DFT results

KIrF₆ (potassium hexafluoroiridate(V)) (R3̄) | r2SCAN meta-GGA | n(K 3p) per atom summed over filled states: 6.0 | occupied K 3p band center relative to the valence band maximum: -11.36 eV | n(Ir 5d) per atom summed over filled states: 6.0 | occupied Ir 5d band center relative to the valence band maximum: -4.80 eV | n(F 2p) per atom summed over filled states: 5.5 | occupied F 2p band center relative to the valence band maximum: -4.23 eV